PET-OMat-S+D3(BJ) (machine-learned potential) run on CsRbIn2Br6 in Cm finished: polycrystalline transverse sound velocity = 0.945 km s⁻¹, Debye temperature from elastic constants = 90.81 K
PBEsol run on Mn4Pd3Fe in P4/mmm finished: polycrystalline transverse sound velocity = 2.814 km s⁻¹, Debye temperature from elastic constants = 394.5 K
HSE06 run on NbTiSi2 in Amm2 finished: polycrystalline transverse sound velocity = 4.338 km s⁻¹, Debye temperature from elastic constants = 584.2 K
PBEsol run on Li2MgPbSe3S in P1 finished: polycrystalline transverse sound velocity = 1.647 km s⁻¹, Debye temperature from elastic constants = 188.1 K
PET-OMat-S (machine-learned potential) run on Na2AgTlBr5Cl in P1 finished: polycrystalline transverse sound velocity = 0.997 km s⁻¹, Debye temperature from elastic constants = 107.9 K
PBEsol run on ordered In0.6Ga0.2Al0.2P in R3m finished: polycrystalline transverse sound velocity = 2.958 km s⁻¹, Debye temperature from elastic constants = 343.6 K
PET-MAD-S 1.6 (machine-learned potential) run on Cs4AgAuPAs in Cm finished: polycrystalline transverse sound velocity = 1.242 km s⁻¹, Debye temperature from elastic constants = 125.3 K
LDA run on InAl4P5 in I-4 finished: polycrystalline transverse sound velocity = 3.908 km s⁻¹, Debye temperature from elastic constants = 470.5 K